B incorporated in place of trivalent C (bonded to three Si) near the interface between SiO2 and basal-plane 4H-SiC, 0.9 Å into the 4H-SiC from interface 2, the C face, (000-1), of 4H-SiC against SiO2
functional: HISS
remark: one site in one model; shallow levels aren't counted
stable charge state in the p-type limit (E_F at the top of the 4H-SiC valence band): 1 e
defect charge state with the Fermi level at the conduction band edge of 4H-SiC: -1 e

a-HfO2 with 6.7 F/nm², ligand transfer F* + AlCl2(CH3) → Cl* + AlFCl(CH3), which hands Cl to a top Hf atom (originally bonded to 5 F and 1 O), 1.19 nm² cell
functional: rev-vdW-DF2//r²SCAN+rVV10
remark: r2SCAN+rVV10 missed its lab check on barriers; a higher saddle may lie on the way; one patch of a glass that a learned potential made; the surface is metastable, as it has a lower form
reaction barrier with respect to the adsorbed reactant: 0.50 eV
TS energy relative to separated reactants: -1.36 eV
backward barrier from the adsorbed product state: 0.33 eV
effective activation energy E_a,eff (largest uphill climb from any state to a later one, desorption included): 1.86 eV

CH3C(O)2CHC(CH3)O/Cu(111)
functional: rev-vdW-DF2
adsorbate net charge from Bader charge analysis: -1.66 e
adsorbate-induced work function change, one adsorbate per 0.9 nm²: -0.47 eV
harmonic ν_max of the adsorbate: 3092 cm⁻¹

gas-phase dissociative electron attachment e⁻ + 4-ClC6H4NH2 → C6H5ClN⁻ (SMILES [NH]c1ccc(Cl)cc1) + H, parent molecule: 4-chloroaniline
functional: PBE0-D3(BJ)//ωB97X-D3(BJ)
remark: not checked against measurements
thermochemical threshold at 0 K: 2.01 eV

the reaction CHC(C)O* → CCO* + CH* on Rh(211) precovered with 16.9 O per nm², 1.07 nm² cell
functional: rev-vdW-DF2
remark: the layer has a lower arrangement that the search missed; the surface itself rearranges; the layer rearranges into a higher form than its reference, and a lower one may exist; may include a further rebuilding of the surface; the layer is metastable
carbon–carbon distance in the transition structure (bond being broken): 1.95 Å
absolute value of the transition-state imaginary frequency, frozen slab: 349 cm⁻¹
net atomic Bader charges summed over the adsorbate in the transition state: -0.46 e
ZPE(TS) − ZPE(reactant state): -0.09 eV

amorphous InGaZnO_x (In/Ga/Zn molar ratio 3/1/2), O atom (bonded to 2 In and 1 Ga; 1.75 Å from the defect) at interstitial H (charge +1; as a hydroxyl; nearest metals In at 2.5 Å, Zn at 2.5 Å, Zn at 2.5 Å, Ga at 2.7 Å and Ga at 3.0 Å)
functional: HSE06 on r²SCAN geometries
remark: such values missed their lab check; a learned potential made the glass
electric quadrupole coupling constant C_Q of the O-17 nucleus: 3.92 MHz

amorphous TiO2 film surface with an areal OH density of 4.1/nm², tricarbonyl(trimethylenemethane)ruthenium adsorbed on a full inhibitor layer of (dimethylamino)trimethylsilane (bound by SiMe3(NMe2) + H* → SiC3H9* + C2H7N; 3.4 per nm²), less one molecule per cell,, 1.46 nm² cell
functional: transition-state theory on r²SCAN+rVV10
remark: not checked against measurements; one patch of a glass that a learned potential made; with estimated vibrations
Arrhenius activation energy of molecular desorption at 250 °C: 0.49 eV
log10 of the pre-exponential factor for molecular desorption in s⁻¹ at 250 °C: 17.6
decadic logarithm of the molecular desorption rate constant in s⁻¹ at 150 °C: 11.7
decadic logarithm of the molecular desorption rate constant in s⁻¹ at 250 °C: 12.8

BP (boron monophosphide) in F-43m, Al_B at the (111) CTB, a rotation twin, charge 0, relative to its site in the bulk
functional: HSE06 on r²SCAN geometries (VASP)
remark: not checked against measurements
relative defect energy ΔE at a hexagonal (h) site 1.0 Å from the fault mid-plane towards the anion-polar face: -0.091 eV
site energy at 1.6 Å from the fault center toward the cation face (cubic stacking): -0.099 eV